DFT results

Formula; Case; Method; Newly formed Ru–I bond distance in product 1 [Å]; Mayer bond order of the first product's new ruthenium–iodine bond; Charge on Ru in the first product from Hirshfeld population analysis [e]; Length of the newly formed H–C bond in the second product [Å]; MBO of the newly formed H–C bond in product 2
gas-phase protolysis Ru(EtCp)(dmpd) + HI → Ru(dmpd)I + EtCpH; EtCpH: 1-ethylcyclopentadiene, dmpd: 2,4-dimethylpentadienyl; ωB97X-D3(BJ); 2.55; 0.96; 0.33; 1.11; 0.92